DFT results

## reaction Ru(CH2CHCHCH2)(PhEt)* → Ru(cyclo[C(CHCH3)CHCHCHCHCH])(CH2CHCHCH2)* + H* on Ru(0001) precovered with 5.0 O per nm², 1.59 nm² cell, PhEt: ethylbenzene
harmonic transition-state theory on rev-vdW-DF2 results
remark: this method missed its lab check on clean surfaces' barriers; a pose with a barely broken bond is lower; an adsorbed state may be short-lived; may be too fast, as any rise to the separated fragments isn't counted
log10 of the forward rate constant in s⁻¹ (200 °C): 10.2
log10 of the forward rate constant in s⁻¹ (300 °C): 10.8
log10 of the forward rate constant in s⁻¹ (400 °C): 11.2

## CH₃CH* → CH₂CH* + H* on Rh(100)
harmonic transition-state theory on rev-vdW-DF2 results
remark: this method missed its lab check on barriers
log10 of the forward rate constant in s⁻¹ (200 °C): 8.0
log10 of the forward rate constant in s⁻¹ (300 °C): 8.8
log10 of the forward rate constant in s⁻¹ (400 °C): 9.4
log10 of the backward rate constant in s⁻¹ (300 °C, per site at unit coverages): 5.6

## reaction Mo((CH3)3CN)2(N(CH3)2)2* → Mo((CH3)3CN)(N(CH3)2)2* + (CH3)3CN* on Mo(321) precovered with 3.0 N(CH3)2 per nm², periodic surface cell of 1.67 square nanometres
harmonic transition-state theory on RPBE//rev-vdW-DF2 results
remark: the program warned about an electronic state; an adsorbed state may be short-lived; the saddle has no imaginary mode on a rigid slab; may be too fast, as any rise to the separated fragments isn't counted; the reactant is unbound in this method, so this means little
log10 of the forward rate constant in s⁻¹ (200 °C): -73.4
log10 of the forward rate constant in s⁻¹ (300 °C): -59.8
log10 of the forward rate constant in s⁻¹ (400 °C): -50.2

## dissociation step *CCHCHCHCO → *CHCHCHC + *CO on the (100) facet of Ir
harmonic transition-state theory on rev-vdW-DF2 results
remark: this method missed its lab check on barriers
log10 of the forward rate constant in s⁻¹ (200 °C): 10.4
log10 of the forward rate constant in s⁻¹ (300 °C): 10.9
log10 of the forward rate constant in s⁻¹ (400 °C): 11.2
log10 of the backward rate constant in s⁻¹ (300 °C, per site at unit coverages): 1.1